DFT results

F4MgZn (Cmmm), (100) surface plane, thickness t = 16.8 Å
functional: PBE0@PBE
computed minimum direct band gap: 7.489 eV

wurtzite CuCl (P63mc), (10-10) surface, 16.6 Å film
functional: r2SCAN
remark: doubtful: it includes the strain energy of another functional's geometry
surface energy: -0.02 J m⁻²

Ag2In5 (C2/m)
functional: r²SCAN+SOC
electronic DOS in a window of about ±0.4 eV centered on the Fermi energy: 0.401 states/eV per atom

B2 CoGa (Pm-3m), (110) surface plane, thickness t = 12.2 Å
functional: LDA (VWN)
computed band gap: 0.00 eV

TiTaAl6 (Cmmm), Zr substituting for Ti, 1 in 4
functional: PBEsol
energy of substitution: -0.20 eV

Hf2SSe3 (P3m1), neutral S_i center, -2% biaxial (0001) strain, 24-atom supercell, elemental reference states
functional: PBE
remark: doubtful: it includes the strain energy of another functional's geometry
defect formation energy: 1.97 eV

ClMg2P (P3m1), neutral V_Mg center (4-fold site), 36 atoms per supercell
functional: PBE
remark: doubtful
total spin magnetic moment of the cell: 0.214 Bohr magnetons
largest local magnetic moment (spin contribution): 0.025 Bohr magnetons

Cl8Hg3S2Sb2 (C2/m)
functional: SevenNet-l3i5+D3(BJ) (machine-learned potential)
arithmetic mean of the Voigt and Reuss shear moduli: 9.39 GPa
isotropic Young's modulus in the Voigt–Reuss–Hill (VRH) scheme: 25.11 GPa
maximum phonon frequency at Γ (simulation cell): 332.9 cm^-1
Poisson's ratio (Voigt–Reuss–Hill average): 0.337
polycrystalline longitudinal elastic wave velocity vl: 2.767 km/s
transverse wave speed cT in a polycrystalline solid: 1.371 km/s